formula	space group	system	method	remark	result
TaBaAs2	P6_3/mmc, hexagonal	-	vdW-DF2	-	density of states within about 0.2 eV of the Fermi level 0.715 states/eV per atom
Ge3Si4C3	R3m, rhombohedral	lattice parameters set to Sn3Si4C3 values	revTPSS	doubtful	density of states within about 0.2 eV of the Fermi level 0.109 states/eV per atom
V3CoP4	Pm, monoclinic	-	HISS	-	density of states within about 0.2 eV of the Fermi level 0.336 states/eV per atom
Ir3ZrGe2Si2	Pm, monoclinic	-	DFT (LDA)	-	density of states within about 0.2 eV of the Fermi level 0.482 states/eV per atom
Pt2Pu2Ge	P4/mbm, tetragonal	-	DFT-HSE06	not the ground state; doubtful: the cell isn't fully relaxed	density of states within about 0.2 eV of the Fermi level 0.444 states/eV per atom; spin polarisation near the Fermi level 19.29 %; largest spin moment on one atom 4.721 μB
Ni6TiGe	P4/mmm, tetragonal	-	BLYP	-	density of states within about 0.2 eV of the Fermi level 0.435 states/eV per atom
Ga5AlCu2La2	Amm2, orthorhombic	uniaxial strain ∥ [001]: +2.4%, transverse dimensions constant	DFT-PBEsol	-	density of states within about 0.2 eV of the Fermi level 0.336 states/eV per atom; energy relative to the unstrained cell 4.620 meV/atom; uniaxial stress, positive in tension 3.120 GPa
CrNb3N3	Immm, orthorhombic	-	DFT-HSE06	-	density of states within about 0.2 eV of the Fermi level 0.331 states/eV per atom; spin polarisation near the Fermi level 21.91 %; largest spin moment on one atom 2.445 μB